DD-r²SCAN predicts that Ti(Hf)-H(i) in monoclinic HfO2 (energetically preferred configuration in each charge state) (remark: not checked against measurements) has a relaxation volume in charge state 0 of -2.1 Å3.

scalar-relativistic PBE0 gives the chromium–krypton neutral-atom pair in isolation (lowest state found, referenced to the free atoms) (remark: not checked against measurements) an interaction potential at an internuclear distance of 0.6 Å of 824.5 eV, an interaction potential at an internuclear distance of 0.7 Å of 500.1 eV, an interaction potential at an internuclear distance of 0.8 Å of 308.6 eV, an interaction potential at an internuclear distance of 0.9 Å of 192.8 eV, an interaction potential at an internuclear distance of 1 Å of 123.9 eV and an interaction potential at an internuclear distance of 1.1 Å of 81.55 eV.